Mg4SiGe3N8 (space group P-4) | DFT-PBEsol | me*: 0.26 m₀
Ga2GeO5 (space group C2/c) | DFT-PBEsol | me*: 0.25 m₀
Ba2BO3Br (space group P321) | DFT (r2SCAN) | me*: 0.52 m₀
Mg4BeSe3Te2 (space group Imm2) | DFT-PBEsol | me*: 0.20 m₀
Al4ZnSb4S (space group R3m), cell parameters taken from ZnAl4As4S | hybrid DFT (HSE06) | me*: 0.24 m₀
calcite-type InBO3 (space group R-3c), +2% uniaxial strain along [1-100], other dimensions held | DFT (r2SCAN) | me*: 0.43 m₀
tetragonal zirconium dioxide, sheared by +0.75% between the [001] and [110] axes | WC | me*: 0.76 m₀
Y4AgLi3Se8 (space group P-3m1) | mBEEF (remark: doubtful) | me*: 0.58 m₀
CBrAs (space group R3m), under biaxial strain of -0.5% in the (0001) plane | rVV10 | me*: 0.95 m₀
Cd3Be2STe4 (space group Cm) | DFT (r2SCAN) | me*: 0.17 m₀
bromoform (CHBr3) (space group P63), at 8 GPa | DFT (LDA) | me*: 0.61 m₀
Hg2PbMg2Te5 (space group R3m) | vdW-DF-C09 | me*: 0.07 m₀
GaAlN2 (space group P3m1), under 3 GPa pressure | DFT (r2SCAN) | me*: 0.25 m₀
C14H12Cl6Si2 (space group P-1), under 1.5 GPa pressure | HSE06+D3 | me*: 1.67 m₀
In2Al2BaO7 (space group P63/m), under 4.5 GPa pressure | r2SCAN+rVV10 | me*: 0.38 m₀
InSc3Li4Te8 (space group C2/m) | hybrid DFT (HSE06) | me*: 0.23 m₀
ZnSb2O6 (zinc antimonate) (space group C2/m), cell parameters taken from ZnV2O6 | DFT (LDA) | me*: 0.21 m₀
Na2Ge4O9 (space group Pca21) | WC | me*: 0.37 m₀
ilmenite-type zinc metasilicate | PBEsol+D3 | me*: 0.34 m₀
Zn3Cd3S2Se4 (space group P3m1) | TASK | me*: 0.18 m₀
AlGa4In3N8 (space group Pm) | DFT (LDA) | me*: 0.12 m₀
C2HgN2 (space group I-42d), +1.5% shear strain between [110] and [001] | rev-vdW-DF2 (remark: doubtful: it relaxed to a cell whose proportions differ from the given one's by over 8%) | me*: 1.06 m₀
C6H6IP (space group P21/m) | HISS | me*: 1.26 m₀
Li2HAsS4 (space group P1), cell parameters taken from Li2HPS4 | DFT (LDA) | me*: 0.93 m₀